{"formula": "Pt2Ni6GeSi7", "sg": "Pm, no. 6", "case": "pressurized to 15 GPa", "xc": "GGA-PBEsol", "density of electronic states g(E) within roughly 0.4 eV on either side of the Fermi level [states/eV per atom]": 0.272}
{"formula": "W5Ge3", "sg": "P6_3/mcm, no. 193", "case": "+2.25% (0001) biaxial strain", "xc": "rev-vdW-DF2", "density of electronic states g(E) within roughly 0.4 eV on either side of the Fermi level [states/eV per atom]": 0.716}
{"formula": "ZrGe", "sg": "Cmcm", "xc": "GGA-PBEsol", "density of electronic states g(E) within roughly 0.4 eV on either side of the Fermi level [states/eV per atom]": 0.415}
{"formula": "HfWTi2O8", "sg": "Pmm2, no. 25", "case": "(001) in-plane biaxial strain of +1.5%, no out-of-plane cell relaxation", "xc": "GGA-PBEsol", "density of electronic states g(E) within roughly 0.4 eV on either side of the Fermi level [states/eV per atom]": 0.158, "E(ε) − E(0) [meV per atom]": 7.588, "⟨σ_∥⟩ (tension positive) [GPa]": 4.522}
{"formula": "antiperovskite Co3ZnN", "case": "antiferromagnetic order between adjacent (111) planes", "xc": "RPBE", "density of electronic states g(E) within roughly 0.4 eV on either side of the Fermi level [states/eV per atom]": 1.100, "max. atomic spin moment m_s [μ_B]": 0.504}
{"formula": "MnFePtNi9", "sg": "P4mm, no. 99", "xc": "GGA-PBEsol", "density of electronic states g(E) within roughly 0.4 eV on either side of the Fermi level [states/eV per atom]": 1.106, "spin polarization near the Fermi level [%]": -38.25, "max. atomic spin moment m_s [μ_B]": 3.138}
{"formula": "SbB5P6", "sg": "Amm2, no. 38", "xc": "rev-vdW-DF2", "density of electronic states g(E) within roughly 0.4 eV on either side of the Fermi level [states/eV per atom]": 0.297}
{"formula": "Pt3Ir5Si8", "sg": "Cm, no. 8", "xc": "r²SCAN", "density of electronic states g(E) within roughly 0.4 eV on either side of the Fermi level [states/eV per atom]": 0.162}